1. θ-Al2O3 (C2/m), Mg on Al's site next to interstitial H, charge -1, spin 1/2, on the Al site with 6 O at a mean 1.93 Å, about C1 symmetry, nucleus: Al with 4 O at 1.77 to 1.79 Å and 1 H at 1.99 Å, 1.99 Å from the atom with the most spin: PBEsol on HSE06 geometries (remark: this charge is never the stable one) site spin magnetisation (Voronoi-cell integration) 0.039 electrons
2. elementary step Si3H8* → SiH3SiH2SiH2* + H* on the Si termination of tetragonal WSi2(112) at 6.4 nm⁻² Br precoverage, lateral cell area: 1.24 nm²: harmonic transition-state theory on RPBE//rev-vdW-DF2 (remark: the surface itself rearranges; the layer has a lower arrangement that the search missed; the layer rearranges into a higher form than its reference, and a lower one may exist; the saddle is mainly another motion than the bond's breaking; the reactant is unbound in this method, so this means little) log10 of the forward rate constant in s⁻¹ at 200 °C -9.4, log10 of the forward rate constant in s⁻¹ at 300 °C -5.8, log10 of the forward rate constant in s⁻¹ at 400 °C -3.2
3. In-Ga-Zn oxide (amorphous, 2:3:1 metal atomic ratio), O atom (neighbours Ga at 1.94 Å (which has 4 O), Zn at 2.05 Å (4 O), In at 2.20 Å (6 O), In at 2.22 Å (5 O); 2.48 Å from the defect) at an O vacancy holding one H (charge -1; as H on metal; the missing O was bonded to 1 In and 2 Ga; nearest metals In at 1.8 Å, Ga at 1.8 Å, Ga at 2.4 Å, Zn at 2.8 Å and In at 2.9 Å): HSE06 ΔSCF on r2SCAN geometries (remark: not checked against measurements; a learned potential made the glass; metals trap two of the electrons, and in HSE06 such forms are almost never as stable as charge +1; without the cell's charged background, about 0.2 eV higher per unit of positive charge) ΔEB(O 1s) with respect to the pristine-film O average -0.69 eV
4. amorphous SiO2 surface with an F coverage of 4.1 nm⁻², etch step (*O)SiF3 + Cl2(g) → *OCl + SiClF3(g) (Cl2 breaking the last Si-O back bond; once the site has reacted with 1 HF), Si site with initial d(Si–F) = 1.56, 1.56, 1.57 Å and d(Si–O) = 1.60 Å, 1.45 nm² supercell: rev-vdW-DF2//r2SCAN+rVV10 (remark: r2SCAN+rVV10 missed its lab check on barriers; a lower path may exist; one patch of a glass that a learned potential made; one site of one small amorphous model; the surface is metastable, as it has a lower form) activation barrier relative to the adsorbed state 2.98 eV, transition-state energy relative to the separated reactants 2.81 eV, reverse barrier height referenced to the adsorbed products 1.76 eV, overall activation energy with desorption included, taken as the largest climb from any state to a later one 2.98 eV
5. (0001) face of β-Si3N4 (6.0 OH + 6.0 NH per nm²) after adsorption of 2.7 HF per nm², removal of one surface atom as NH3(g), A = 1.50 nm² per surface cell: HSE06//r2SCAN+rVV10 (remark: not checked against measurements; a rebuilt layer, which a real surface needn't reach; an upper bound; the starting surface has a lower form) lowest-energy removal cost among the sites examined, any ligands taken off the surface 0.41 eV
6. CaMgSi2O6 (amorphous), reaction Mg-O + NH3 → Mg-NH2 + H-O of one molecule with one Mg-O bond, at one 2.19 Å bond picked as typical, with the attacked Mg bonded to 6 O, and the leaving O to 1 Si, 2 Mg and 1 Ca at angles of 93°, 113° and 138° to the bond: r2SCAN+rVV10 (remark: not checked against measurements; a learned potential made the glass; other bonds change too; the search is unsure in glasses with a metal) reactant complex energy with respect to the isolated molecule and the empty glass -0.34 eV
7. bare monoclinic ZrO2(-111), Cl atom (bonded to 2 Zr of the surface) of the adsorbed product of the step TiCl3* → TiCl2* + Cl* (earlier: TiCl4 dissociates at its bond to Cl), coverage 0.75 per nm²: PBEsol ΔSCF on r2SCAN+rVV10 geometries (remark: not checked against measurements; the product may have lower forms) Cl 2p3/2 XPS chemical shift referenced to the Cl atom bonded to Ti in the free TiCl4 molecule -2.79 eV
8. AlInP2 (P-4m2, tetragonal), platinum in an interstitial position (Pt_i): DD-RSH-CAM (remark: a lower state may be missing; a charge may not be stable; this method missed its lab check) highest thermodynamically stable charge state 2 e
9. MgO (Fm-3m), Li on Mg's site next to Li on Mg's site, charge -1, spin 1/2, about C2v symmetry, nucleus: Mg with 6 O at 2.07 to 2.13 Å, 2.13 Å from the atom with the most spin, mean of 2 alike: DD-PBE0 on HSE06 geometries (remark: HSE06, which gave the structure, may spread the hole too far; the isotropic part lacks core polarization) isotropic hyperfine constant a(²⁵Mg) 2.07 MHz, ²⁵Mg axial hyperfine parameter b (A∥ = a + 2b) -0.26 MHz
10. a-Ga-Zn-O (cation ratio Ga:Zn = 5:1), O atom (bonded to 3 Ga; 2.62 Å from the defect) at interstitial H (charge +1; as a hydroxyl; nearest metals Ga at 2.3 Å, Ga at 2.5 Å, Zn at 2.6 Å, Ga at 2.6 Å and Zn at 3.1 Å): HSE06 on r2SCAN geometries (remark: such values missed their lab check; a learned potential made the glass) ¹⁷O NMR quadrupolar coupling parameter C_Q 6.59 MHz
11. SiO2 on diamond(111), Si atom (bonded to 4 O at 1.61 to 1.62 Å; 4.5 Å into the amorphous SiO2 from the interface) in a stack: r2SCAN ΔSCF on HSE06 geometries (remark: atoms' shifts narrowly missed their lab check; one small model of the interface; the frozen core made Si's shifts 12% too large in test molecules) ΔBE(Si 2p) vs. the amorphous SiO2 interior mean 0.00 eV
12. ferroelectric lithium metatantalate, substitutional erbium on the tantalum site (Er_Ta): r2SCAN meta-GGA Er–O nearest-neighbour bond length for charge +2 2.08 Å, displacement of Er from the lattice site in charge state +2 0.11 Å, Er–O nearest-neighbour bond length for charge -1 2.11 Å, displacement of Er from the lattice site in charge state -1 0.05 Å, Er–O nearest-neighbour bond length for charge -2 2.12 Å, displacement of Er from the lattice site in charge state -2 0.03 Å
13. an O vacancy near the interface of amorphous SiO2 on β-Ga2O3(-201), 3.8 Å into the β-Ga2O3 from interface 2, at a site bonded to 3 Ga: TASK (remark: one site in one model; shallow levels aren't counted) stable charge with the Fermi level at the VBM of β-Ga2O3 2 e, most stable charge state q with Fermi level at the conduction-band minimum of β-Ga2O3 0.00 e
14. GaN (gallium mononitride), iron–vacancy complex (Fe_Ga–v_N), net spin moment: 5 μB for charge +3, 4 μB for charge +2, metastable defect configuration for charge +3: HSE06 hybrid DFT (remark: one charge would lose its carrier to a band; such values missed their lab check) relaxation energy in charge state +3, from the equilibrium geometry of charge state +2 0.43 eV, S (q = +3, from the q = +2 geometry) 12, effective phonon energy ħΩ in charge state +3, along the +3/+2 configuration coordinate 27 meV, relaxation energy in charge state +2, from the equilibrium geometry of charge state +3 0.43 eV, S (q = +2, from the q = +3 geometry) 12, effective phonon energy ħΩ in charge state +2, along the +3/+2 configuration coordinate 27 meV
15. o-hafnium(IV) oxide (Pca2_1, orthorhombic), strontium–hydrogen complex (Sr_Hf–H_i), lowest-energy structure taken separately for each charge: HSE06 hybrid DFT (remark: not checked against measurements) transition level (1−/3−) above Ev 4.14 eV, pressure coefficient of the (-1/-3) transition level relative to the valence band maximum 7 meV/GPa, pressure coefficient of EC − ε(-1/-3) 2 meV/GPa
16. Al3Sc (Pm-3m), L12 structure, in shear on (111) along [-1-12], other stresses relaxed: GGA-PBEsol (remark: the same calculation in r2SCAN missed its lab check; in r2SCAN an instability sets in before the peak) ideal shear strength (ISS) taken as the first peak in true stress 11.9 GPa